Simulation summary

Formula  Case  Theory  Remark  Infrared intensity (per cell, field normal to the surface) [km/mol]
Si(100)-(2×1), with one H on each dimer atom  band of the symmetric C-H stretch of CH3 bonded to O (one mode per cell) at the reacting site after the step Si-H* + Hf(MeCp)2Me(OMe) → Si-Hf(MeCp)2(OMe)* + CH4, 1.2 nm² cell  DFT (PBEsol)  not checked against measurements; the product may have lower forms  10
hydroxylated α-Al2O3(0001), with 15.3 bridging OH per nm²  band of the O-H stretch of hydrogen-bonded OH bonded to three Al (one mode per cell) at the reacting site after the step O-SiMe3* + Al2Me6 → O-Al2Me5* + SiMe4 (earlier: SiMe3(NMe2) binds at O-H and loses NMe2 as HNMe2), 1.4 nm² cell  r2SCAN+rVV10  not checked against measurements; the product may have lower forms  3.0
α-cristobalite SiO2(101) with 4.9 single silanols per nm²  band of the O-H stretch of hydrogen-bonded OH bonded to Si (one mode per cell) at the reacting site after the step O-SiMe3* + MgCp2 → O-Mg(C5H5)* + Si(C5H5)Me3 (earlier: SiMe3(NMe2) binds at O-H and loses NMe2 as HNMe2), 1.6 nm² cell  rev-vdW-DF2  not checked against measurements; the product may have lower forms  3.7
Ru(0001) with a (2×2) O adlayer at quarter-monolayer coverage in hcp hollows  band of the rock of CH3 bonded to In (4 modes per cell) at the reacting site after the step InMe3 → InMe2* + Me*, computational cell 1.0 nm² in area  DFT (PBEsol)  not checked against measurements; another conformer than in r2SCAN+rVV10; the product may have lower forms  36